First-principles data

We ran r²SCAN on SrPd4P6 in C2/c, no. 15 and found that its ⟨V_Bader⟩(Sr) is 17.4 Å3, its ⟨V_Bader⟩(Pd) is 18.0 Å3 and its ⟨V_Bader⟩(P) is 17.0 Å3.